First-principles data

We ran DFT (r2SCAN) on Cu₄Ti₃Ca₃ (No. 38) and found that its magnetic moment is 0.01 μB/atom.